Compound & Space group & Functional & Result \\
\hline
TiB4 & Immm & DFT-PBE & elastic shear modulus 188.8 GPa; Young's modulus 442 GPa \\
NaCaVO4 & Cmcm & DFT-r2SCAN & K0 80 GPa \\
Ca2PoCl2 & R-3m & rev-vdW-DF2 & calculated density 3.95 g/cc; formation energy ΔEcp relative to the most competing phases 56 meV per atom \\
Li5NS & P-6m2 & DFT-HSE06 & calculated band-gap energy 2.44 eV \\
vanadium phosphorus triselenide (VPSe3) & R-3 & HSE06+D3 & magnetic moment per atom 0.00 μB per atom \\
gallium oxyhydroxide (GaO(OH)) & Pca21 & DFT-r2SCAN & magnetic moment per atom 0.00 μB per atom \\
Sr2BiTaO6 & I4/m & DFT-r2SCAN & calculated density 7.42 g/cc; formation energy ΔEcp relative to the most competing phases 67 meV per atom; cohesive energy 5.82 eV atom⁻¹ \\
ScZnPS & P63mc & r²SCAN+rVV10 & mean atomic volume 19.2 Å³/atom \\
high-temperature Li3InBr6 & - & r²SCAN+rVV10 & mean atomic volume 24.9 Å³/atom \\
K2Sr(O2)2 & I-42d & DFT-r2SCAN & enthalpy of formation -1.51 eV atom⁻¹ \\
Be11SiB2C4 & P3m1 & DFT-HSE06 & calculated Eg (direct) 2.91 eV \\
BaCu2ThTe4 & C2/m & HSEsol & calculated band-gap energy 1.62 eV \\
LaPtZn2 & Cmcm & DFT-r2SCAN & calculated density 9.66 g/cc; formation energy ΔEcp relative to the most competing phases 12 meV per atom; cohesive energy 3.91 eV atom⁻¹; density of states at the Fermi energy 0.46 per eV per atom \\
GdZnCl5 & P4/n & DFT-r2SCAN & mean atomic volume 27.4 Å³/atom \\
KMn2N2 & I4/mmm & DFT-r2SCAN & calculated density 3.88 g/cc; cohesive energy 3.81 eV atom⁻¹; density of states at the Fermi energy 0.824 per eV per atom \\
KPtSi2 & R-3m & r²SCAN+rVV10 & mean atomic volume 22.3 Å³/atom \\